Calculated properties

PtAu4 [I4/m], +0.75% biaxial strain parallel to (100) by PET-OMAD-S (machine-learned potential) (remark: without LO-TO splitting) => highest phonon wavenumber at q = 0 (without LO–TO splitting) 142 cm⁻¹